Q: What does GGA-PBE give for HfTi3Si4 (Pmmm) (+4.5% biaxial strain in the (010) plane)?
A: The longest distance from Ti to its first shell of neighbours is 2.885 Å and the strain normal to the (010) plane is -7.143 %.

Task: estimate the r²SCAN result for ordered In0.5Ga0.5Te0.5Se0.5 (P2/m) (uniaxial strain ∥ [001]: +0.8%).
Answer: volume 26 Å³/atom